lutetium gallium sulfide (Lu₅GaS₉) (P1̄, No. 2) by r2SCAN => distance to the next valence band 0.04 eV
strontium tin sulfide (Sr₂SnS₃) (Immm, No. 71) by r2SCAN+rVV10 => distance to the next valence band 1.58 eV
Ga₂SbS₄ (P4/nnc, No. 126) by r2SCAN => distance to the next valence band 0.00 eV
InB₃O₆ (C2, No. 5) by r2SCAN => distance to the next valence band 0.14 eV
C₂H₁₃B₁₁KNO (C2/m, No. 12) by r2SCAN+rVV10 => distance to the next valence band 0.04 eV
C₇H₆Cl₂N₂S (P1̄, No. 2) by r2SCAN+rVV10 => distance to the next valence band 0.05 eV
Hf-Zr-Au-Sn compound HfZr₂Au₄Sn₄ (I4̄2m, No. 121) by r2SCAN => distance to the next valence band 0.38 eV
CH₅NaO₆P₂ (P2₁/c, No. 14) by r2SCAN+rVV10 => distance to the next valence band 0.00 eV
K₂U₃Te₄O₁₈ (P1̄, No. 2) by r2SCAN => distance to the next valence band 0.08 eV
Ba₃AlSe₄Cl (Pnma, No. 62) by r2SCAN+rVV10 => distance to the next valence band 0.00 eV
strontium lanthanum aluminum sulfide (SrLaAlS₄) (P2₁/m, No. 11) by r2SCAN => distance to the next valence band 0.32 eV
alpha-scandium oxyhydroxide (Pnma, No. 62) by r2SCAN => distance to the next valence band 0.13 eV
thallium terbium yttrium sulfide (Tl₂TbYS₄) (P2/m, No. 10) by r2SCAN+rVV10 => distance to the next valence band 0.80 eV
KSeF5 (Pnma) by r2SCAN => distance to the next valence band 0.00 eV
cesium rubidium hydride (Cs₂RbH₃) (P3̄m1, No. 164) by r2SCAN+rVV10 => distance to the next valence band 0.53 eV
CsGaTe2 (C2/c) by r2SCAN+rVV10 => distance to the next valence band 0.00 eV
calcium mercury bromide (Ca₄HgBr₈) (C2/m, No. 12) by r2SCAN+rVV10 => distance to the next valence band 1.55 eV
Ba₃SrCa₂W₂O₁₂ (P1, No. 1) by r2SCAN => distance to the next valence band 0.00 eV
K₃Hg₂SbO₆ (C2/m, No. 12) by r2SCAN => distance to the next valence band 0.42 eV
CaZn2(BO3)2 (P-3) by r2SCAN+rVV10 => distance to the next valence band 0.01 eV
potassium calcium tantalum oxide (KCa₂Ta₃O₁₀) (P4/mmm, No. 123) by r2SCAN => distance to the next valence band 0.00 eV
lithium magnesium fluoride (LiMgF₃) (R3c, No. 161) by r2SCAN => distance to the next valence band 0.00 eV
erbium scandium sulfide (ErScS₃) (Pnma, No. 62) by r2SCAN => distance to the next valence band 0.10 eV
Tl₅TaS₄Cl₂ (Amm2, No. 38) by r2SCAN+rVV10 => distance to the next valence band 0.61 eV